## sinoite (disilicon dinitride oxide), complex of a vacancy on the Si sublattice and the H interstitial (V_Si–H_i), charge -2, spin 1/2, about C1 symmetry, nucleus: N with 3 Si at 1.72 to 1.75 Å, 2.65 Å from the atom with the most spin
r2SCAN on HSE06 geometries results
remark: in a test radical the isotropic part was over 25% off the all-electron value
isotropic ¹⁴N hyperfine coupling a: 10.7 MHz
axial ¹⁴N hyperfine coupling b (A∥ = a + 2b): 4.99 MHz

## beta-Si3N4 (space group P63/m), Au on Si's site, charge +1, spin 1, about C1 symmetry, nucleus: Au with 4 N at 1.94 to 2.14 Å, part of the defect, 1.94 Å from the atom with the most spin
r2SCAN on HSE06 geometries results
net spin on the atom (in its Voronoi cell): 0.359 electrons

## gaseous TiEt, name: ethyltitanium
binary-encounter-Bethe (BEB) theory on Hartree-Fock orbitals with an ωB97M-V threshold results
remark: not checked against measurements; Hartree-Fock's electronic state may differ from DFT's
peak total electron-impact ionization cross section: 10.8 Å²
electron energy at the peak of the ionization cross section: 63 eV

## La-doped tetragonal (P42/nmc) Hf0.5Zr0.5O2 with La on 6.25% of cation sites and compensating vacancies on 1.56% of O sites, clamped to the polar phase's (111) plane at +3% biaxial strain, in its own lowest orientation, one quasi-random Hf15Zr15La2O63 cell
r2SCAN+rVV10 results
remark: the tetragonal cell is distorted, and is tetragonal only on average
volume per cation site: 34.96 Å³
mean in-plane stress (positive if tensile): 6.2 GPa

## amorphous SiO2 surface with an OH density of 4.1 nm⁻², reaction Ru(PhEt)(Et-chd) → Ru(PhEt)* + Et-chd (with further changes of bonds; Ru(PhEt)(Et-chd) = (1-ethyl-1,4-cyclohexadiene)(ethylbenzene)ruthenium), 1.45 nm² cell
r2SCAN+rVV10 results
remark: not checked against measurements; one patch of a glass that a learned potential made; other bonds change too; the slab has a lower form
reaction energy (from the separated reactants to the separated products): 0.79 eV

## adsorbate-free Cu (111) facet, N atom (in C2H6N; bonded to 2 C, and to 2 Cu of the surface) of the adsorbed product of the step SiMe3* → SiMe2* + Me* (earlier: SiMe3(NMe2) dissociates at its bond to NMe2), coverage 1.14 per nm²
r2SCAN ΔSCF on r2SCAN+rVV10 geometries results
remark: its lab check passed, but had no case like this; the product may have lower forms
core-level N 1s binding energy (from the Fermi level, calibrated to one measured line): 397.67 eV

## rock-salt TiN(001) / CsCl-type RuAl(110) junction, listed from the bottom up, matched at 4:3 surface cells, strained by up to 2.9%, each crystal's close-packed rows turned from the last one's by 11°
PBEsol + Landauer transport results
remark: the same calculation in r2SCAN missed its lab check on sharp joins of pure metals; an idealized interface
specific resistance: 2.00 fΩ m²
mean electron reflection probability (incident from the lower TiN): 68.3 %
mean electron reflection probability (incident from the upper RuAl): 73.8 %
Landauer conductance per area: 0.3553 ×10¹⁵ S/m²

## isolated neutral Se–Ag atom pair, lowest electronic state found, relative to the separate atoms
scalar-relativistic Hartree-Fock results
remark: not checked against measurements
interaction energy (2.2 Å apart): -0.445 eV